First-principles data

With r2SCAN, we obtain for Y₈AuGe₅ in #82 a density of electronic states at ε_F of 0.50 per eV per atom.

With r²SCAN+U, we obtain for Ca4Mn3O3(BO3)3(CO3) in P63 a Mn 3d electron count per atom (filled states) of 4.9, a barycentre of the filled part of the Mn 3d band referenced to the valence band edge E_v of -3.74 eV, a B 2p electron count per atom (filled states) of 1.0, a barycentre of the filled part of the B 2p band referenced to the valence band edge E_v of -5.68 eV, a C 2p electron count per atom (filled states) of 1.4 and a barycentre of the filled part of the C 2p band referenced to the valence band edge E_v of -8.09 eV.

Calculations on Cd4TeSe3 in P-43m with r2SCAN yield a r2SCAN gap without SOC of 0.98 eV.

With r2SCAN, we obtain for MgCo₆As₂P₂ in #38 a mean Bader basin volume V_Bader of Mg of 5.4 Å³, a mean Bader basin volume V_Bader of Co of 10.6 Å³, a mean Bader basin volume V_Bader of As of 17.3 Å³ and a mean Bader basin volume V_Bader of P of 13.7 Å³.

With r2SCAN, we obtain for La₄YMg₃ in #123 an atomic volume of 32.8 Å3/atom.

With r2SCAN, we obtain for Sr2AlIrO6 in Fm-3m a free-carrier plasma frequency of 2.11 eV, a r.m.s. Fermi speed of 2.68 ×10⁵ m/s and a ρλ of 30.2 ×10⁻¹⁶ Ω m².

With r2SCAN, we obtain for Ni₃Cu₂ in #166 an unscreened intraband plasma energy of 6.45 eV, a minimum Drude plasma frequency over polarization directions of 5.99 eV, a lowest-energy plasmon of 10.98 eV, a plasmonic quality factor −ε_1/ε_2 at 633 nm of 0.64, a solar absorptivity of the opaque material of 29 % and a T_lum (film thickness 10 nm) of 24 %.

With r2SCAN, we obtain for Zr₂CrAl₃ in #194 a mean Bader basin volume V_Bader of Zr of 17.3 Å³, a mean Bader basin volume V_Bader of Cr of 18.4 Å³ and a mean Bader basin volume V_Bader of Al of 17.8 Å³.

Calculations on CaCo in #166 with r²SCAN+rVV10 (remark: metallic, and in good metals electrons carry most of the heat) yield a ratio of bulk modulus to shear modulus of 2.19, a longitudinal acoustic velocity of 4.19 km/s, a sound velocity v_T (shear mode) of 2.23 km/s, a mean sound velocity v_m of 2.50 km/s, a Debye temperature of 255 K and a theoretical minimum κ_L of 0.57 W m-1 K-1.

Calculations on LaNiO3 in Imma with HSE06 yield a highest Ni on-site moment magnitude within atom-centered spheres of 1.19 Bohr magnetons.

With r²SCAN+rVV10, we obtain for C₁₁H₁₂N₄O₈Zn₂ in #2 an electron effective mass m* of 24.00 m₀.

With r²SCAN+rVV10 shifted to the HSE06 gap, we obtain for Bi3AsSe3 in P21/m a static refractive index n(0) of 5.45, an electronic part of the relative permittivity (ε_el) of 29.7, an index of refraction n for 589 nm light of 4.01, a long-wavelength birefringence of 0.443, a birefringence Δn at 589 nm of 0.377 and an absorption threshold for vertical transitions at α = 1 μm⁻¹ of 0.82 eV.